surface step CCHCH2CCCH2CHC* + O* → CCHCH2CCCHCHC* + OH* on the (211) face of iridium by rev-vdW-DF2 -> C-H distance in the transition state (breaking bond) 1.39 Å, H-O distance in the transition state (forming bond) 1.24 Å, magnitude of the transition state's imaginary frequency (rigid slab) 1421 cm-1, net Bader charge on the adsorbate in the transition state -1.56 e, zero-point correction to the forward barrier -0.14 eV
CH2C* dissociation to CHC* + H* at the (321) surface of molybdenum by rev-vdW-DF2 -> C-H distance in the transition state (breaking bond) 1.43 Å, magnitude of the transition state's imaginary frequency (rigid slab) 761 cm-1, net Bader charge on the adsorbate in the transition state -1.42 e, zero-point correction to the forward barrier -0.13 eV
reaction Ru(C2H5)Cp(CO)2* → Ru(C2H4)Cp(CO)2* + H* on Ru(0001) precovered with 3.1 C2H5 per nm², 1.59 nm² cell by rev-vdW-DF2 (remark: the barrier may be too high, as the path starts above the reactants' lowest state) -> C-H distance in the transition state (breaking bond) 1.57 Å, magnitude of the transition state's imaginary frequency (rigid slab) 966 cm-1, net Bader charge on the adsorbate in the transition state -1.10 e, zero-point correction to the forward barrier -0.20 eV
elementary step cyclo[CCCH2CHCCHCHCH2]* + O* -> cyclo[CCCH2CHCCCHCH2]* + OH* on the Rh(211) surface by rev-vdW-DF2 -> C-H distance in the transition state (breaking bond) 1.41 Å, H-O distance in the transition state (forming bond) 1.37 Å, magnitude of the transition state's imaginary frequency (rigid slab) 1644 cm-1, net Bader charge on the adsorbate in the transition state -1.23 e, zero-point correction to the forward barrier -0.11 eV